{"compound": "CaIn3", "space_group": "Pm-3m", "method": "MS1", "mean atomic volume [Å³/atom]": 25.9}
{"compound": "SrSbAsO6", "space_group": "P312", "system": "fixed BaSbAsO6 cell", "method": "r2SCAN", "average nearest-neighbour interatomic distance [Å]": 1.969, "mean distance between the strontium site and the 6 closest atoms [Å]": 2.671}
{"compound": "Ni2GaSb", "space_group": "P-6m2", "system": "fixed Ni2SnSb cell", "method": "PBEsol+DMFT", "maximum PM-phase persistent d-shell moment [μB]": 0.065, "maximum short-time (τ = 0) d-shell moment [μB]": 1.000, "quasiparticle mass renormalisation": 1.289}
{"compound": "beta-PdCu", "system": "at a pressure of 4 GPa", "method": "LDA", "D(E) averaged from about 0.2 eV below to about 0.2 eV above E_F [states/eV per atom]": 0.964, "mean carrier speed at the Fermi energy [10⁵ m/s]": 3.182}